Computed values

[DD-r2SCAN + one-dimensional multiphonon theory with HSE06 coupling] wurtzite GaN, fluorine interstitial adjacent to phosphorus incorporated on the nitrogen sublattice (F_i–P_N), total spin moment of 1 μB in the 0 charge state and 0 μB in the -1 charge state (remark: one charge is never the lowest (negative U); from an extrapolated curve; such values missed their lab check badly, and real capture can be far faster): direct multiphonon capture cross-section at 300 K (hole capture at charge -1) = 3.9e-15 cm²
[r2SCAN + one-dimensional multiphonon theory with HSE06 coupling] wurtzite ZnO (space group P63mc, No. 186), missing zinc atom adjacent to silver incorporated on the zinc sublattice (VZn–AgZn), total spin moment of 1 μB in the 0 charge state and 0 μB in the -1 charge state (remark: depends on the cell's size; such values missed their lab check badly, and real capture can be far faster): direct multiphonon capture cross-section at 300 K (hole capture at charge -1) = 3.6e-15 cm²
[DD-r2SCAN + one-dimensional multiphonon theory with HSE06 coupling] HfZrO4 (space group Pc, No. 7), lanthanum incorporated on the zirconium sublattice (LaZr), total spin moment of 1 μB in the 0 charge state and 0 μB in the -1 charge state (remark: the same atoms are lower as another defect; the host also self-traps holes; from an extrapolated curve; near or past the s-wave limit, so it only shows fast capture; such values missed their lab check badly, and real capture can be far faster): direct multiphonon capture cross-section at 300 K (hole capture at charge -1) = 2.2e-13 cm²
[HISS + one-dimensional multiphonon theory with HSE06 coupling] rutile GeO2 (space group P42/mnm), W on Ge's site, net spin 0 μB at charge +2 and 1 μB at charge +1 (remark: other routes probably dominate; such values missed their lab check badly, and real capture can be far faster): direct multiphonon capture cross-section at 300 K (electron capture at charge +2) = 7.1e-23 cm²
[r2SCAN + one-dimensional multiphonon theory with HSE06 coupling] 4H-SiC, iron incorporated on the silicon sublattice (FeSi), at a hexagonal (h) Si lattice site, total spin moment 4 μB in the 0 charge state and 5 μB in the -1 charge state (remark: from an extrapolated curve; other routes probably dominate; such values missed their lab check badly, and real capture can be far faster): direct multiphonon capture cross-section at 300 K (hole capture at charge -1) = 1.3e-15 cm²
[HSE06 + one-dimensional multiphonon theory] diamond cubic Si (space group Fd-3m), Bi on Si's site next to C on Si's site, net spin 0 μB at charge +1 and 1 μB at charge 0 (remark: depends on where the coupling is taken; such values missed their lab check badly, and real capture can be far faster): direct multiphonon capture cross-section at 300 K (hole capture at charge 0) = 2.3e-18 cm², direct multiphonon capture cross-section at 150 K (hole capture at charge 0) = 3.9e-19 cm², direct multiphonon capture cross-section at 450 K (hole capture at charge 0) = 5.5e-18 cm², direct multiphonon capture coefficient at 300 K (hole capture at charge 0) = 3.6e-11 cm³/s, activation energy of the capture cross-section near 300 K (hole capture at charge 0) = 0.06 eV
[HSE06 + one-dimensional multiphonon theory] monoclinic Ga2O3, oxygen self-interstitial (O_i), total spin moment of 1 μB in the +1 charge state and 0 μB in the 0 charge state (remark: other routes probably dominate; depends on where the coupling is taken; such values missed their lab check badly, and real capture can be far faster): direct multiphonon capture cross-section at 300 K (electron capture at charge +1) = 1.9e-15 cm², direct multiphonon capture cross-section at 150 K (electron capture at charge +1) = 9.1e-16 cm², direct multiphonon capture cross-section at 450 K (electron capture at charge +1) = 3.4e-15 cm², direct multiphonon capture coefficient at 300 K (electron capture at charge +1) = 4.2e-08 cm³/s, activation energy of the capture cross-section near 300 K (electron capture at charge +1) = 0.04 eV
[HISS + one-dimensional multiphonon theory with HSE06 coupling] cubic In2O3, technetium incorporated on the indium sublattice (TcIn), In sublattice position coordinated by 6 O atoms, mean separation 2.19 Å, total spin magnetization 2 μB (charge state +2), 3 μB (charge state +1), metastable state of the +1 defect (remark: the host also self-traps holes; the repulsion is overstated; such values missed their lab check badly, and real capture can be far faster): direct multiphonon capture cross-section at 300 K (hole capture at charge +1) = 9.8e-22 cm²
[r2SCAN + one-dimensional multiphonon theory with HSE06 coupling] tetragonal SrTiO3, palladium incorporated on the titanium sublattice (PdTi), total spin moment of 0 μB in the 0 charge state and 1 μB in the -1 charge state (remark: depends on the cell's size; may include a distortion of the host itself; other routes probably dominate; such values missed their lab check badly, and real capture can be far faster): direct multiphonon capture cross-section at 300 K (hole capture at charge -1) = 2.7e-18 cm²
[HISS + one-dimensional multiphonon theory with HSE06 coupling] HfO2 (space group Pca21), Mg on Hf's site, net spin 1 μB at charge -1 and 0 μB at charge -2 (remark: one charge is never the lowest (negative U); from an extrapolated curve; near or past the s-wave limit, so it only shows fast capture; such values missed their lab check badly, and real capture can be far faster): direct multiphonon capture cross-section at 300 K (hole capture at charge -2) = 6.1e-13 cm²
[HSE06 + one-dimensional multiphonon theory] 2H-AlN, cobalt incorporated on the aluminum sublattice (CoAl), total spin moment of 5 μB in the +1 charge state and 4 μB in the 0 charge state (remark: other routes probably dominate; such values missed their lab check badly, and real capture can be far faster): direct multiphonon capture cross-section at 300 K (hole capture at charge 0) = 2.8e-18 cm², direct multiphonon capture cross-section at 150 K (hole capture at charge 0) = 4e-18 cm², direct multiphonon capture cross-section at 450 K (hole capture at charge 0) = 2.2e-18 cm², direct multiphonon capture coefficient at 300 K (hole capture at charge 0) = 2.6e-11 cm³/s, activation energy of the capture cross-section near 300 K (hole capture at charge 0) = -0.01 eV
[HSE06 + one-dimensional multiphonon theory] InGaZnO4 (space group P2/m, No. 10), antisite zinc on the gallium sublattice adjacent to nitrogen incorporated on the oxygen sublattice (ZnGa–NO), cation-ordered structure, O site coordinated by 2 Ga + 2 Zn, average distance 1.99 Å, total magnetic moment 2 μB for q = 0 and 1 μB for q = -1, metastable configuration for q = -1 (remark: one charge is never the lowest (negative U); the pair isn't bound at some charges; other routes probably dominate; depends on where the coupling is taken; such values missed their lab check badly, and real capture can be far faster): direct multiphonon capture cross-section at 300 K (electron capture at charge 0) = 3.1e-20 cm², direct multiphonon capture cross-section at 150 K (electron capture at charge 0) = 9.6e-21 cm², direct multiphonon capture cross-section at 450 K (electron capture at charge 0) = 8.5e-20 cm², direct multiphonon capture coefficient at 300 K (electron capture at charge 0) = 7.3e-13 cm³/s, activation energy of the capture cross-section near 300 K (electron capture at charge 0) = 0.06 eV
[HSE06 + one-dimensional multiphonon theory] c-BN, boron self-interstitial (B_i), total spin moment of 1 μB in the +2 charge state and 0 μB in the +1 charge state (remark: one charge is never the lowest (negative U); one vibration describes it poorly; such values missed their lab check badly, and real capture can be far faster): direct multiphonon capture cross-section at 300 K (hole capture at charge +1) = 2e-17 cm², direct multiphonon capture cross-section at 150 K (hole capture at charge +1) = 2.5e-18 cm², direct multiphonon capture cross-section at 450 K (hole capture at charge +1) = 5.2e-17 cm², direct multiphonon capture coefficient at 300 K (hole capture at charge +1) = 2.4e-10 cm³/s, activation energy of the capture cross-section near 300 K (hole capture at charge +1) = 0.07 eV
[HSE06 + one-dimensional multiphonon theory] α-quartz SiO2 (space group P3221, No. 154), hydrogen interstitial adjacent to tin incorporated on the silicon sublattice (H_i–Sn_Si), total spin moment of 1 μB in the 0 charge state and 0 μB in the -1 charge state (remark: it has rearranged away from the named sites; the carrier changes its orbital on the way; depends on where the coupling is taken; such values missed their lab check badly, and real capture can be far faster): direct multiphonon capture cross-section at 300 K (electron capture at charge 0) = 2.2e-21 cm², direct multiphonon capture cross-section at 150 K (electron capture at charge 0) = 1.1e-21 cm², direct multiphonon capture cross-section at 450 K (electron capture at charge 0) = 5.6e-21 cm², direct multiphonon capture coefficient at 300 K (electron capture at charge 0) = 3.7e-14 cm³/s, activation energy of the capture cross-section near 300 K (electron capture at charge 0) = 0.04 eV
[r2SCAN + one-dimensional multiphonon theory with HSE06 coupling] monoclinic ZrO2 (space group P21/c, No. 14), gold incorporated on the zirconium sublattice (AuZr), total spin moment of 0 μB in the -1 charge state and 1 μB in the -2 charge state (remark: from an extrapolated curve; depends on where the coupling is taken; such values missed their lab check badly, and real capture can be far faster): direct multiphonon capture cross-section at 300 K (electron capture at charge -1) = 2.4e-18 cm²
[HSE06 + one-dimensional multiphonon theory] beta-Si3N4, germanium incorporated on the silicon sublattice adjacent to germanium incorporated on the silicon sublattice (GeSi–GeSi), overall spin moment 1 μB when the defect charge is -1, 0 μB when it is -2, metastable arrangement when it is -1 (remark: it has rearranged away from the named sites; one charge is never the lowest (negative U); such values missed their lab check badly, and real capture can be far faster): direct multiphonon capture cross-section at 300 K (electron capture at charge -1) = 1.2e-19 cm², direct multiphonon capture cross-section at 150 K (electron capture at charge -1) = 3.6e-21 cm², direct multiphonon capture cross-section at 450 K (electron capture at charge -1) = 6.8e-19 cm², direct multiphonon capture coefficient at 300 K (electron capture at charge -1) = 1.6e-12 cm³/s, activation energy of the capture cross-section near 300 K (electron capture at charge -1) = 0.12 eV
[HISS + one-dimensional multiphonon theory with HSE06 coupling] θ-Al2O3, magnesium incorporated on the aluminum sublattice (MgAl), Al site with O coordination number 6 and average bond distance 1.93 Å, supercell moment 1 μB for charge 0, 0 μB for charge -1 (remark: from an extrapolated curve; near or past the s-wave limit, so it only shows fast capture; such values missed their lab check badly, and real capture can be far faster): direct multiphonon capture cross-section at 300 K (hole capture at charge -1) = 8.7e-12 cm²
[DD-r2SCAN + one-dimensional multiphonon theory with HSE06 coupling] MgO (space group Fm-3m), N on O's site, net spin 0 μB at charge +3 and 1 μB at charge +2 (remark: it has rearranged away from the named sites; a lower electronic state was found; one charge is never the lowest (negative U); the carrier changes its orbital on the way; one vibration describes it poorly; from an extrapolated curve; other routes probably dominate; such values missed their lab check badly, and real capture can be far faster): direct multiphonon capture cross-section at 300 K (electron capture at charge +3) = 3.2e-16 cm²
[HISS + one-dimensional multiphonon theory with HSE06 coupling] cubic Y2O3, copper incorporated on the yttrium sublattice (CuY), Y site with O coordination number 6 and average bond distance 2.28 Å, supercell moment 2 μB for charge +2, 1 μB for charge +1 (remark: the same atoms are lower as another defect; the host also self-traps holes; such values missed their lab check badly, and real capture can be far faster): direct multiphonon capture cross-section at 300 K (hole capture at charge +1) = 2.1e-19 cm²
[DD-r2SCAN + one-dimensional multiphonon theory with HSE06 coupling] HfSiO4 (space group I41/amd), Mn on Hf's site, net spin 5 μB at charge +2 and 4 μB at charge +1 (remark: the spin is unsure; one vibration describes it poorly; the carrier changes its orbital on the way; from an extrapolated curve; such values missed their lab check badly, and real capture can be far faster): direct multiphonon capture cross-section at 300 K (hole capture at charge +1) = 4.5e-20 cm²
[DD-r2SCAN + one-dimensional multiphonon theory with HSE06 coupling] zinc-blende GaAs (space group F-43m), Ga on As's site, net spin 0 μB at charge 0 and 1 μB at charge -1 (remark: the spin is unsure; such values missed their lab check badly, and real capture can be far faster): direct multiphonon capture cross-section at 300 K (electron capture at charge 0) = 4.7e-19 cm²
[HSE06 + one-dimensional multiphonon theory] anatase (TiO2), yttrium incorporated on the titanium sublattice (YTi), total spin moment of 1 μB in the 0 charge state and 0 μB in the -1 charge state (remark: the same atoms are lower as another defect; other routes probably dominate; such values missed their lab check badly, and real capture can be far faster): direct multiphonon capture cross-section at 300 K (electron capture at charge 0) = 6.8e-22 cm², direct multiphonon capture cross-section at 150 K (electron capture at charge 0) = 2.3e-22 cm², direct multiphonon capture cross-section at 450 K (electron capture at charge 0) = 2e-21 cm², direct multiphonon capture coefficient at 300 K (electron capture at charge 0) = 8.6e-15 cm³/s, activation energy of the capture cross-section near 300 K (electron capture at charge 0) = 0.06 eV